Calculated properties

H₃O⁺-assisted cleavage of the Si–N bond of Si(OH)₃-NHSiF₃ (a Si3N4 model cluster) by HF in water, explicit solvation by 3 extra waters, 1 molar etchant in preassociated form, associative channel; LC-ωPBE-D3(BJ)/SMD//B3LYP-D4 (remark: this method missed its lab check); Gibbs energy of the fourth transition state relative to the separated reactants (Si-N breaks and H transfer, 25 °C) 29.7 kJ/mol; Gibbs energy of the product complex relative to the separated reactants (25 °C) -19.1 kJ/mol
aqueous SiH₂F-GeH₃ + HF₂⁻ reaction (Si–Ge cleavage, SiGe cluster model), extra explicit waters: 3, etchant: 1 M, mechanism: associative; DLPNO-CCSD(T)/CBS//B3LYP-D4 plus ωB97M-V/SMD solvation (remark: this method missed its lab check; in ωB97M-V/SMD it lies below a neighboring minimum, so is no barrier from that side); Gibbs energy of the fourth transition state relative to the separated reactants (2 H transfers, 25 °C) 29.0 kJ/mol
wet-etch step in which aqueous F⁻ breaks the Ge-Si bond of the SiGe cluster model GeHF₂-SiH₃, extra explicit waters: 3, etchant: 1 M, mechanism: associative; DLPNO-CCSD(T)/CBS//B3LYP-D4 plus ωB97M-V/SMD solvation (remark: this method missed its lab check); Gibbs energy of the fourth transition state relative to the separated reactants (2 H transfers, 25 °C) 154.2 kJ/mol; Gibbs energy of the product complex relative to the separated reactants (25 °C) -14.2 kJ/mol
aqueous cleavage of the Hf-O bond of Hf(OH)3-OTi(OH)3 (a cluster model of doped or mixed HfO2) by HF2⁻, 3 extra explicit H2O, [etchant] = 1 M, incoming ligand coordinates to the metal first; r2SCAN-D4/SMD//B3LYP-D4 (remark: this method missed its lab check; includes the metal's uptake of water; the metal may hold too few waters; forms with a further bridge, which can be much lower, were left out); Gibbs energy of the fourth transition state relative to the separated reactants (Hf-O breaks, 25 °C) -61.0 kJ/mol; Gibbs energy of the product complex relative to the separated reactants (25 °C) -90.9 kJ/mol
the aqueous cleavage of the Ta-O bond of TaO(OH)2-OTaO(OH)2 (a cluster model of Ta2O5) by H2SO4, 3 further explicit waters, etchant at 1 mol/L, its parts already together, a path on which the metal first binds the new group; ωB97M-V/C-PCM//B3LYP-D4 (remark: this method missed its lab check; includes the metal's uptake of water; the metal may hold too few waters; forms with a further bridge, which can be much lower, were left out); Gibbs energy of the fourth transition state relative to the separated reactants (Ta-O breaks, 25 °C) -117.6 kJ/mol; Gibbs energy of the product complex relative to the separated reactants (25 °C) -124.2 kJ/mol
aqueous cleavage of the Si-O bond of SiF2-O in the ring SiF2O(SiH2O)3 (a cluster model of SiO2) by HF2⁻, extra explicit waters: 3, etchant: 1 M, mechanism: associative; LC-ωPBE-D3(BJ)/SMD//B3LYP-D4 (remark: this method missed its lab check); Gibbs energy of the fourth transition state relative to the separated reactants (Si-O breaks, 25 °C) 12.2 kJ/mol; Gibbs energy of the product complex relative to the separated reactants (25 °C) -7.6 kJ/mol
oxidative attack of HO₂⁻ on the Si–Si bond of the SiH(SiH₃)F–SiH₃ cluster model of Si in water, 3 more waters included explicitly, 1 mol dm⁻³ etchant, oxidation proceeds stepwise; r2SCAN-D4/SMD//B3LYP-D4 (remark: this method missed its lab check); Gibbs energy of the fourth transition state relative to the separated reactants (Si-O forms, Si-Si breaks, O-O breaks and H transfer, 25 °C) -35.8 kJ/mol; Gibbs energy of the product complex relative to the separated reactants (25 °C) -535.8 kJ/mol
the aqueous cleavage of the Si-N bond of SiF3-NHSiH3 (a cluster model of silicon nitride) by H3PO4 with H3O⁺, 3 further explicit waters, etchant at 1 mol/L, its parts already together, associative path; r2SCAN-D4/SMD//B3LYP-D4 (remark: this method missed its lab check); Gibbs energy of the fourth transition state relative to the separated reactants (Si-N breaks and H transfer, 25 °C) 13.0 kJ/mol; Gibbs energy of the product complex relative to the separated reactants (25 °C) -45.8 kJ/mol
cleavage of the Si–F bond in SiF₃-F by aqueous NH₃, extra explicit waters: 3, etchant: 1 M, mechanism: associative; PBE0-D3(BJ)/SMD//B3LYP-D4 (remark: this method missed its lab check); Gibbs energy of the fourth transition state relative to the separated reactants (Si-F breaks and 3 H transfers, 25 °C) 12.5 kJ/mol; Gibbs energy of the product complex relative to the separated reactants (25 °C) -13.5 kJ/mol
Si-N bond breaking by HF(aq) in SiCN modeled as a Si(NH₂)₃-NHSi(CH₃)₃ cluster, extra explicit waters: 3, etchant: 1 M, mechanism: associative; LC-ωPBE-D3(BJ)/SMD//B3LYP-D4 (remark: this method missed its lab check); Gibbs energy of the fourth transition state relative to the separated reactants (Si-N breaks, 25 °C) -12.5 kJ/mol; Gibbs energy of the product complex relative to the separated reactants (25 °C) -76.4 kJ/mol
Ge-O bond breaking by H₃PO₄(aq) in GeO₂ modeled as a GeF₃-OGe(OH)₃ cluster, extra explicit waters: 3, etchant: 1 M, mechanism: associative; ωB97M-V/C-PCM//B3LYP-D4 (remark: this method missed its lab check); Gibbs energy of the fourth transition state relative to the separated reactants (Ge-O breaks, 25 °C) -2.5 kJ/mol; Gibbs energy of the product complex relative to the separated reactants (25 °C) -53.9 kJ/mol
aqueous Si(GeH₃)F₂-GeH₃ + HF₂⁻ reaction (Si–Ge cleavage, SiGe cluster model), extra explicit waters: 3, etchant: 1 M, mechanism: associative; ωB97M-V/C-PCM//B3LYP-D4 (remark: this method missed its lab check); Gibbs energy of the fourth transition state relative to the separated reactants (H transfer, 25 °C) 5.8 kJ/mol; Gibbs energy of the product complex relative to the separated reactants (25 °C) -120.9 kJ/mol
H₃O⁺-assisted cleavage of the Si–N bond of Si(NH₂)₂(OH)-NHSiH₃ (a Si3N4 model cluster) by H₃PO₄ in water, explicit solvation by 3 extra waters, 1 molar etchant in preassociated form, associative channel; ωB97M-V/SMD//B3LYP-D4 (remark: this method missed its lab check; no saddle was found, so a constrained structure stands in for it); Gibbs energy of the fourth transition state relative to the separated reactants (Si-N breaks, 25 °C) -46.6 kJ/mol
H₃O⁺-assisted cleavage of the Si–N bond of Si(NHSiH₃)(NH₂)₂-NHSiH₃ (a Si3N4 model cluster) by HF in water, explicit solvation by 3 extra waters, 1 molar etchant in preassociated form, associative channel; LC-ωPBE-D3(BJ)/SMD//B3LYP-D4 (remark: this method missed its lab check); Gibbs energy of the fourth transition state relative to the separated reactants (2 H transfers, 25 °C) -57.8 kJ/mol; Gibbs energy of the fourth intermediate relative to the separated reactants (adduct, 25 °C) -129.2 kJ/mol; Gibbs energy of the fifth transition state relative to the separated reactants (Si-N breaks, 25 °C) -88.7 kJ/mol; Gibbs energy of the product complex relative to the separated reactants (25 °C) -131.2 kJ/mol
the aqueous cleavage of the Si-N bond of Si(NH2)F2-N(SiH3)2 (a cluster model of silicon nitride) by OH⁻, 3 further explicit waters, etchant at 1 mol/L, associative path; ωB97M-V/C-PCM//B3LYP-D4 (remark: this method missed its lab check; in ωB97M-V/SMD it lies below a neighboring minimum, so is no barrier from that side); Gibbs energy of the fourth transition state relative to the separated reactants (H transfer, 25 °C) -5.1 kJ/mol
Si-N hydrolysis in SiF₃-NHSiH₃ (SiN cluster model, aqueous, ethylenediamine-assisted), extra explicit waters: 3, etchant: 1 M, mechanism: associative; PBE0-D3(BJ)/SMD//B3LYP-D4 (remark: this method missed its lab check; in ωB97M-V/SMD it lies below a neighboring minimum, so is no barrier from that side); Gibbs energy of the fourth transition state relative to the separated reactants (H transfer, 25 °C) -22.5 kJ/mol; Gibbs energy of the fifth transition state relative to the separated reactants (Si-N breaks, 25 °C) -16.8 kJ/mol
Si-O bond breaking by HF(aq) in SiO₂ modeled as a SiF₃-OSi(OH)₂F cluster, extra explicit waters: 3, etchant: 1 M, mechanism: associative; ωB97M-V/C-PCM//B3LYP-D4 (remark: this method missed its lab check); Gibbs energy of the fourth transition state relative to the separated reactants (Si-O breaks, 25 °C) 27.4 kJ/mol; Gibbs energy of the product complex relative to the separated reactants (25 °C) 19.4 kJ/mol
the aqueous cleavage of the Si-O bond of SiF3-OSiH3 (a cluster model of SiO2) by NH2O⁻, 3 further explicit waters, etchant at 1 mol/L, associative path; r2SCAN-D4/SMD//B3LYP-D4 (remark: this method missed its lab check); Gibbs energy of the fourth transition state relative to the separated reactants (Si-O forms, 25 °C) -45.0 kJ/mol; Gibbs energy of the fourth intermediate relative to the separated reactants (adduct, 25 °C) -73.3 kJ/mol; Gibbs energy of the fifth transition state relative to the separated reactants (Si-O breaks and H transfer, 25 °C) -30.4 kJ/mol; Gibbs energy of the product complex relative to the separated reactants (25 °C) -66.0 kJ/mol
Si-O bond breaking by HF + H₃O⁺ (aqueous, SiO_xN_y cluster model Si(NH₂)₂(OH)-OSiH₃), explicit solvation by 3 extra waters, 1 molar etchant in preassociated form, associative channel; ωB97M-V/C-PCM//B3LYP-D4 (remark: this method missed its lab check; in ωB97M-V/SMD it lies below a neighboring minimum, so is no barrier from that side); Gibbs energy of the fourth transition state relative to the separated reactants (2 H transfers, 25 °C) -88.9 kJ/mol; Gibbs energy of the fifth transition state relative to the separated reactants (H transfer, 25 °C) -91.1 kJ/mol
H₃PO₄-mediated aqueous Si–N bond hydrolysis in the Si(OSiH₃)(NH₂)₂-NHSiH₃ cluster model of SiO_xN_y, extra explicit waters: 3, etchant: 1 M, mechanism: associative; LC-ωPBE-D3(BJ)/SMD//B3LYP-D4 (remark: this method missed its lab check; in ωB97M-V/SMD it lies below a neighboring minimum, so is no barrier from that side); Gibbs energy of the fourth transition state relative to the separated reactants (H transfer, 25 °C) -54.5 kJ/mol
Y-O bond breaking by H₃PO₄(aq) in Y₂O₃ modeled as an Y(OH)F(H₂O)-OY(OH)₂(H₂O) cluster, 3 extra explicit H2O, [etchant] = 1 M, incoming ligand coordinates to the metal first; r2SCAN-D4/SMD//B3LYP-D4 (remark: this method missed its lab check; the vibrations don't confirm a saddle; includes the metal's uptake of water; the metal may hold too few waters; forms with a further bridge, which can be much lower, were left out); Gibbs energy of the fourth transition state relative to the separated reactants (Y-O breaks, 25 °C) -139.6 kJ/mol
aqueous-phase hydrolysis of the Si-Sn linkage by water in the SiF₃-SnH₃ cluster representing SiGeSn, +3 explicit H2O, pure H2O, associative; LC-ωPBE-D3(BJ)/SMD//B3LYP-D4 (remark: this method missed its lab check); Gibbs energy of the fourth transition state relative to the separated reactants (H transfer, 25 °C) 47.0 kJ/mol; Gibbs energy of the product complex relative to the separated reactants (25 °C) -67.3 kJ/mol
silicon nitride wet-etch step in which aqueous H₃O⁺ breaks the Si-N bond of the model cluster Si(NH₂)₃-NHSiF₃ by acid hydrolysis, extra explicit waters: 3, etchant: 1 M, mechanism: associative; r2SCAN-D4/SMD//B3LYP-D4 (remark: this method missed its lab check); Gibbs energy of the fourth transition state relative to the separated reactants (3 H transfers, 25 °C) -39.0 kJ/mol; Gibbs energy of the fourth intermediate relative to the separated reactants (adduct, 25 °C) -109.7 kJ/mol; Gibbs energy of the fifth transition state relative to the separated reactants (Si-N breaks and H transfer, 25 °C) -10.2 kJ/mol; Gibbs energy of the product complex relative to the separated reactants (25 °C) -110.4 kJ/mol
attack of HF₂⁻(aq) that breaks the Al–O bond of Al(OH)₂(H₂O)-OSi(OH)₃ (a cluster representing aluminum silicate), 3 extra explicit H2O, [etchant] = 1 M, incoming ligand coordinates to the metal first; PBE0-D3(BJ)/SMD//B3LYP-D4 (remark: this method missed its lab check; in ωB97M-V/SMD it lies below a neighboring minimum, so is no barrier from that side; includes the metal's uptake of water; the metal may hold too few waters; forms with a further bridge, which can be much lower, were left out); Gibbs energy of the fourth transition state relative to the separated reactants (Al-O breaks, 25 °C) -45.7 kJ/mol
Si–N hydrolysis of SiH₂(NH₂)-NHSiH₃ (H-rich nitride/polysilazane cluster model) in pure water, +3 explicit H2O, pure H2O, associative; ωB97M-V/C-PCM//B3LYP-D4 (remark: this method missed its lab check; no saddle was found, so a constrained structure stands in for it); Gibbs energy of the fourth transition state relative to the separated reactants (Si-N breaks, 25 °C) 13.5 kJ/mol
H₂PO₄⁻-assisted hydrolysis of the Si–N bond in Si(NH₂)₃-N(SiH₃)₂ (a silicon nitride cluster model) in aqueous solution, extra explicit waters: 3, etchant: 1 M, mechanism: associative; r2SCAN-D4/SMD//B3LYP-D4 (remark: this method missed its lab check); Gibbs energy of the fourth transition state relative to the separated reactants (Si-N breaks, 25 °C) 17.0 kJ/mol; Gibbs energy of the product complex relative to the separated reactants (25 °C) -76.8 kJ/mol
silicon nitride wet-etch step in which water, aided by H₃PO₄, cleaves the Si-N bond of the model cluster Si(NH₂)₃-N(SiH₃)₂ in aqueous solution, extra explicit waters: 3, etchant: 1 M, mechanism: associative; ωB97M-V/C-PCM//B3LYP-D4 (remark: this method missed its lab check); Gibbs energy of the fourth transition state relative to the separated reactants (Si-O forms and H transfer, 25 °C) 18.2 kJ/mol; Gibbs energy of the fourth intermediate relative to the separated reactants (adduct, 25 °C) -69.6 kJ/mol; Gibbs energy of the fifth transition state relative to the separated reactants (H transfer, 25 °C) -21.5 kJ/mol; Gibbs energy of the fifth intermediate relative to the separated reactants (adduct, 25 °C) -21.4 kJ/mol; Gibbs energy of the sixth transition state relative to the separated reactants (Si-N breaks, 25 °C) 10.4 kJ/mol; Gibbs energy of the product complex relative to the separated reactants (25 °C) -70.7 kJ/mol
In-As bond breaking by H₂SO₄(aq) in InAs modeled as an In(OH)₂(H₂O)-AsH₂ cluster, 3 extra explicit H2O, [preassociated etchant] = 1 M, via initial coordination of the entering group to the metal; PBE0-D3(BJ)/SMD//B3LYP-D4 (remark: this method missed its lab check; no saddle was found, so a constrained structure stands in for it; includes the metal's uptake of water; the metal may hold too few waters); Gibbs energy of the fourth transition state relative to the separated reactants (In-As breaks, 25 °C) 0.9 kJ/mol
reaction of the SiO₂ model cluster SiF₃-OSi(OH)₃ with HF₂⁻ and NH₄⁺ in water that breaks the Si–O bond, explicit solvation by 3 extra waters, 1 molar etchant in preassociated form, associative channel; ωB97M-V/C-PCM//B3LYP-D4 (remark: this method missed its lab check); Gibbs energy of the fourth transition state relative to the separated reactants (Si-O breaks, 25 °C) -21.3 kJ/mol; Gibbs energy of the product complex relative to the separated reactants (25 °C) -23.9 kJ/mol
Si-N bond-breaking reaction in wet etching of silicon nitride by aqueous F⁻ (cluster model Si(OH)₃-NHSiH₃), extra explicit waters: 3, etchant: 1 M, mechanism: associative; ωB97M-V/C-PCM//B3LYP-D4 (remark: this method missed its lab check); Gibbs energy of the fourth transition state relative to the separated reactants (Si-N breaks, 25 °C) 46.6 kJ/mol; Gibbs energy of the product complex relative to the separated reactants (25 °C) -6.9 kJ/mol
aqueous cleavage of the Si-O bond of SiF3-OAs(OH)2 (a cluster model of arsenic-doped oxide) by acid hydrolysis with H3O⁺, extra explicit waters: 3, etchant: 1 M, mechanism: associative; r2SCAN-D4/SMD//B3LYP-D4 (remark: this method missed its lab check; probably too high, as the hydronium must stay beside the bond); Gibbs energy of the fourth transition state relative to the separated reactants (Si-O breaks, 25 °C) 47.7 kJ/mol; Gibbs energy of the product complex relative to the separated reactants (25 °C) 27.4 kJ/mol
reaction of SiH(NH₂)₂-NHSiH₃ (H-rich nitride or polysilazane model cluster) with liquid water to break the Si–N bond with the aid of H₃PO₄, extra explicit waters: 3, etchant: 1 M, mechanism: associative; ωB97M-V/C-PCM//B3LYP-D4 (remark: this method missed its lab check; in ωB97M-V/SMD it lies below a neighboring minimum, so is no barrier from that side); Gibbs energy of the fourth transition state relative to the separated reactants (H transfer, 25 °C) -33.2 kJ/mol; Gibbs energy of the sixth transition state relative to the separated reactants (H transfer, 25 °C) -1.5 kJ/mol; Gibbs energy of the seventh transition state relative to the separated reactants (H transfer, 25 °C) 2.9 kJ/mol